Calculated properties

Compound & Space group & System & Method & Remark & Result \\
\hline
rhombohedral Ni3Cu4 & R3m, #160 & silver incorporated on the copper sublattice (site 1 of 4), 6.25% Ag & r2SCAN & - & average DOS within approximately ±0.4 eV of the Fermi level 0.708 states/eV per atom; spin polarization near the Fermi level -52.32 %; net μ_spin per cell 7.284 μB; maximum site-projected spin moment 0.767 μB \\
tetragonal TaW2Mo4 & I4mm, #107 & neutral tantalum antisite on the tungsten site (8-fold site), 35-atom cell & AM05 & - & average DOS within approximately ±0.4 eV of the Fermi level 0.468 states/eV per atom \\
InBi & P4/nmm & Te substituting for Bi, 1 in 16 & PBEsol & - & average DOS within approximately ±0.4 eV of the Fermi level 0.348 states/eV per atom \\
L21 VNi2Ga & - & titanium incorporated on the vanadium sublattice, 1 in 8 & HSE06 & - & average DOS within approximately ±0.4 eV of the Fermi level 0.513 states/eV per atom \\
monoclinic CaAgGa4 & C2/m, #12 & - & TM & - & average DOS within approximately ±0.4 eV of the Fermi level 0.348 states/eV per atom \\
rhombohedral Sc8ZrN6 & R-3, #148 & oxygen incorporated on the nitrogen sublattice, 5.56% O & HSEsol & doubtful: the average over energy may be far from the value at the Fermi level itself, and can even change the other way & average DOS within approximately ±0.4 eV of the Fermi level 0.297 states/eV per atom \\
MgLaAgIn & F-43m & Cd substituting for In, 1 in 8 & r2SCAN & - & average DOS within approximately ±0.4 eV of the Fermi level 0.382 states/eV per atom \\
rhombohedral Y8SiSe3S4 & R-3m, #166 & neutral sulfur-site vacancy (site 2 of 2), 32-atom cell & PBEsol & - & average DOS within approximately ±0.4 eV of the Fermi level 0.399 states/eV per atom \\
tetragonal Ba2CaPd3Bi4 & P-4m2, #115 & neutral palladium antisite on the bismuth site (site 2 of 3), 30-atom cell & LDA & - & average DOS within approximately ±0.4 eV of the Fermi level 0.523 states/eV per atom \\
CaF2-type cobalt disilicide & - & chromium incorporated on the silicon sublattice, 1 in 16 & HSE06 & - & average DOS within approximately ±0.4 eV of the Fermi level 0.277 states/eV per atom \\
ZrTa2SiC4 & P3m1 & - & r2SCAN & - & average DOS within approximately ±0.4 eV of the Fermi level 0.432 states/eV per atom \\
triclinic WSe6ICl6 & P-1, #2 & neutral selenium-site vacancy (site 2 of 3), 28-atom cell & rMS-RPBEl & - & average DOS within approximately ±0.4 eV of the Fermi level 0.589 states/eV per atom \\